{"compound": "trigonal FeCa2O3", "space_group": "P-3m1", "method": "PBEsol0", "atomic volume [Å^3/atom]": 12.0}
{"compound": "monoclinic SnHgNa2S3Te", "space_group": "Cm", "method": "r2SCAN meta-GGA", "atomic volume [Å^3/atom]": 27.9}
{"compound": "MoCo3", "space_group": "I4/mmm", "method": "DFT (PBEsol)", "density of states within about 0.4 eV of the Fermi energy [states/eV per atom]": 1.138, "spin polarization near the Fermi level [%]": -15.40, "maximum site-projected spin moment [μB]": 0.961}
{"compound": "tetragonal Sr2GeTe2F2", "space_group": "P-4m2", "method": "rSCAN", "calculated lowest direct bandgap [eV]": 1.651}
{"compound": "In2Ga3P4As", "space_group": "Imm2", "method": "PET-OMat-S+D3(BJ) (machine-learned potential)", "E_f [eV per atom]": -0.29}
{"compound": "rhombohedral Mo2BaK2O8", "space_group": "R-3m", "method": "r2SCAN meta-GGA", "lattice parameter a [Å]": 6.000, "unit-cell parameter c [Å]": 21.41, "density ρ [g/cm3]": 3.996, "mean nearest-neighbor separation [Å]": 1.984, "shortest K–neighbor distance in the first coordination shell [Å]": 2.685, "longest K bond length in the first coordination shell [Å]": 3.119}
{"compound": "trigonal ordered In0.5Al0.5Sb", "space_group": "P3m1", "system": "+4.5% biaxial strain in the (11-20) plane", "method": "r2SCAN meta-GGA", "atomic volume [Å^3/atom]": 34.4}
{"compound": "rocksalt magnesium selenide", "system": "-1% biaxial strain in the (001) plane", "method": "WC", "calculated energy gap [eV]": 1.76, "lab value": "unstrained MgSe (zinc blende, F-43m): band gap 4.05 eV (300 K)"}